Crystal & Space group & Functional & Remark & Result \\
\hline
cubic chromium molybdenum fluoride CrMoF6 & #225 & DFT-PBE & - & calculated smallest valence-to-conduction band separation at the same k-point 1.17 eV \\
cubic CLu3Si & #221 & DFT (r2SCAN) & - & calculated band gap E_g 0.00 eV \\
orthorhombic CuGe2RbS5 & #17 & r²SCAN+rVV10 & - & formation energy from the elements -0.62 eV per atom \\
trigonal sodium lithium mercury sulfide NaLiHgS2 & #156 & DFT (r2SCAN) & - & formation energy from the elements -0.96 eV per atom \\
monoclinic Bi2Cl2F2O (201) surface & #12 & r²SCAN+rVV10 & perhaps lowered by a distortion & γ_surf 0.20 J/m2 \\
Ni2Be2Si & P-4c2 & DFT (r2SCAN) & - & crystallographic density D_x 5.18 g/cm3; E_coh 4.46 eV per atom; electronic DOS g(E_F) 0.183 per eV per atom \\
Tl5InTe3 & P31m & r²SCAN+rVV10 & - & V/N 34.0 Å³/atom \\
trigonal lead hafnium bromide PbHfBr6 & #163 & hybrid DFT (HSE06) & - & calculated band gap E_g 3.06 eV \\